Computed values

| Formula | Symmetry | System | Functional | Remark | Result | experimental value |
|---|---|---|---|---|---|---|
| triclinic Co3Ni2Si10 | P-1 | Au_Ni, 1 out of 4 | DFT-PBEsol | - | D(E) averaged from about 0.4 eV below to about 0.4 eV above E_F 0.215 states/eV per atom | - |
| (100) orthorhombic SrCu2O3 surface | Cmmm | d_slab = 9.8 Å | WC | doubtful: it includes the strain energy of another functional's geometry | surface formation energy 1.08 J/m2 | - |
| InGaNAs | P3m1 | - | DFT-PBE | - | lowest zone-centre optic mode frequency (negative when imaginary) 48.51 cm-1 | - |
| orthorhombic IrAgSi2 | Pmn21 | Co_Ir, Co doping level: 25% | r2SCAN+SOC | - | D(E) averaged from about 0.4 eV below to about 0.4 eV above E_F 0.351 states/eV per atom | - |
| ZrMoTi6S16 | Immm | - | DFT-PBE | - | ΔH_f -1.11 eV atom⁻¹ | - |
| hexagonal MoTaS2Se2 | P-6m2 | As_S, 1 out of 8 | PET-OMat-S (machine-learned potential) | doubtful: it includes the strain energy of another functional's geometry | energy of substitution 2.17 eV | - |
| monoclinic HfGeSn4N8 | Pm | - | PET-OMat-S (machine-learned potential) | - | highest zone-center phonon frequency of the computed cell 797.6 cm-1; mixing energy relative to GeSn2N4 and HfSn2N4 in the P21/m structure 25.32 meV atom⁻¹ | - |
| orthorhombic lithium bismuthide | Immm | - | r2SCAN+SOC | - | calculated bandgap energy 0.19 eV | Li3Bi (Fm-3m): band gap 0.7 eV (thermal gap) |